Pd3Rh (I4/mmm, No. 139), substitutional Co on the Pd site (site 1 of 2), on 1 of 24 sublattice sites; HSE06 (remark: doubtful: it includes the strain energy of another functional's geometry); substitution energy -0.98 eV
SiAsS, neutral vacancy on the Si sublattice in a sheet, supercell of 36 atoms; HSE12s; theoretical widest gap near the Fermi level 1.311 eV; theoretical gap between filled and empty levels 0.804 eV
MoTa4SSe9 (R3m, No. 160); HSE12s; density of states within about 0.4 eV of the Fermi level 0.458 states/eV per atom
CoFe5Mn2 (I4/mmm, No. 139), substitutional Ru on the Co site, on 1 of 4 sublattice sites; LDA; density of states within about 0.4 eV of the Fermi level 1.370 states/eV per atom; spin polarisation near the Fermi level 22.98 %; net spin moment of the cell 54.56 μB; largest spin moment on one atom 2.012 μB